First-principles data

When gaseous LaCl3(NMe3) (name: trichloro(trimethylamine)lanthanum) is calculated with ωB97M-V//ωB97X-D3(BJ), the proportion of N 2p character in the vertically ionised molecular orbital is 44 %, the proportion of Cl 3p character in the vertically ionised molecular orbital is 23 %, the proportion of H 1s character in the vertically ionised molecular orbital is 17 %, the proportion of C 2p character in the vertically ionised molecular orbital is 7 % and the RMS radius of the vertically ionized orbital is 2.3 angstrom.